hexagonal lanthanum oxide, Hf<sub>La</sub>-O<sub>i</sub> pair, charge 0, spin 1/2, about Cs symmetry, nucleus: La with 8 O at 2.38 to 2.97 Å, 2.97 Å from the atom with the most spin, mean of 2 alike by PBEsol on HSE06 geometries (remark: this charge is never the stable one; the isotropic part lacks core polarization) => isotropic part of the ¹³⁹La hyperfine tensor -14.1 MHz, axial component T of the ¹³⁹La A-tensor (A∥ = a<sub>iso</sub> + 2T) -0.79 MHz